Computed values

r2SCAN+U predicts that Ba2LaCu2CoO7 [Pmmm] has a volume of 13.9 Å³/atom.

r2SCAN+rVV10 gives FrGeAt3 [R3m, no. 160] an energy of formation of -0.74 eV/atom.

r2SCAN+U shifted to the HSE06 gap gives CsFe(HPO4)F2 [C2221, no. 20] an onset of direct absorption at 1 per μm of 4.34 eV, a computed onset above band gap of 0.00 eV, an onset of direct absorption at 10 per μm of 4.37 eV, a direct absorption at 589 nm of 0.00 per μm and an efficiency of an ideal solar cell 0.5 μm thick by direct absorption of 0.0 %.

r2SCAN+rVV10 gives La4SnS3 [I4/mmm] a volume of 27.9 Å³/atom.

r2SCAN+rVV10 gives Pd3CrTe8 [C2/m, no. 12] a net moment of 0.00 μB/atom.

r2SCAN gives MgPd2In4 [R-3m, no. 166] a colour CIELAB (L*) of 87, a colour CIELAB (a*) of 6, a colour CIELAB (b*) of 3 and a colour CIELAB (C*) of 7.

r2SCAN predicts that CaSn3 [P4mm, no. 99] has a width of hyperbolic range of 0.00 eV and a mean interband ε2 from 800 to 2500 nm of 101.

r2SCAN+U gives Li4Ni5O10 [P-1, no. 2] a distance to the next valence band of its spin of 0.03 eV.

r2SCAN predicts that Mg3ZnBi [P21/m, no. 11] has a field gradient Vzz (Zn) of 5.08 ×10²¹ V/m², a field gradient's asymmetry (Zn) of 0.63, a quadrupole coupling size (Zn) of 15.0 MHz, a highest NQR line (Zn) of 4.22 MHz, a field gradient Vzz (Bi) of 26.8 ×10²¹ V/m² and a field gradient's asymmetry (Bi) of 0.65.

r2SCAN+rVV10 gives Ba3Sr3As2P4 [P-62m, no. 189] a hole mass (in the ab plane) of 1.2 m_e and a hole mass (along c) of 0.54 m_e.

r2SCAN predicts that Ba2RhPt4Sb3 [P-4m2] has a log moment slope with log volume of 0.99 and a hydrostatic bulk modulus of 99.8 GPa.

r2SCAN gives ordered Mg0.25Zn0.75Al3 [P4/mmm, no. 123] a resistivity times mean free path along worst axis of 7.82 ×10⁻¹⁶ Ω m².

r2SCAN predicts that Au7Zn2 [P-3m1, no. 164] has a mean interband ε2 from 800 to 2500 nm of 21.

r2SCAN+U shifted to the HSE06 gap gives Na2MoF6 [P42/mnm, no. 136] a computed onset above band gap of 3.16 eV, an onset of direct absorption at 10 per μm of 5.66 eV, a direct absorption at 589 nm of 0.00 per μm and an efficiency of an ideal solar cell 0.5 μm thick by direct absorption of 0.8 %.

r2SCAN predicts that NbMnFeSn [F-43m, no. 216] has an electrons per atom (filled shells, Nb 4d) of 4.5, a band centre from the Fermi level (filled shells, Nb 4d) of -2.32 eV, an electrons per atom (filled shells, Mn 3d) of 5.9, a band centre from the Fermi level (filled shells, Mn 3d) of -2.12 eV, an electrons per atom (filled shells, Fe 3d) of 6.8 and a band centre from the Fermi level (filled shells, Fe 3d) of -2.40 eV.

r2SCAN+rVV10 predicts that Rb3Au3Bi2 [R-3m, no. 166] has a mean Bader charge (Rb) of 0.75 e, a mean Bader charge (Au) of -0.51 e and a mean Bader charge (Bi) of -0.37 e.

r2SCAN gives Pa7Te [Fm-3m, no. 225] a permittivity at 633 nm (ε1) of -16 and a permittivity at 633 nm (ε2) of 37.

r2SCAN+rVV10 predicts that NaPdNpSe3 [P21/m, no. 11] has a nearest neighbours (Pd–Se) of 2.45 Å, a nearest neighbours (Np–Se) of 2.80 Å and a nearest neighbours (Na–Se) of 3.06 Å.

r2SCAN+rVV10 gives C8H12FeK2N12 [R-3, no. 148] a volume of 11.8 Å³/atom.

r2SCAN gives Ce2TaWN6 [P21/c, no. 14] a net moment of 0.00 μB/atom.

r2SCAN+rVV10 gives La6SnBi5 [C2/m, no. 12] a mean Bader basin volume (La) of 25.4 Å³, a mean Bader basin volume (Sn) of 46.2 Å³ and a mean Bader basin volume (Bi) of 47.0 Å³.

r2SCAN+U gives Sr2LaV3O9 [C2/m, no. 12] a hole mass (along a) of 0.98 m_e and a hole mass (along b) of 2.6 m_e.

r2SCAN gives Cu5Au2Ge [I4/mmm] a width of hyperbolic range of 0.00 eV and a mean interband ε2 from 800 to 2500 nm of 30.

r2SCAN gives EuAu5 [P6/mmm] an interband ε2 (3 eV) of 7.4 and an interband ε2 (5 eV) of 5.2.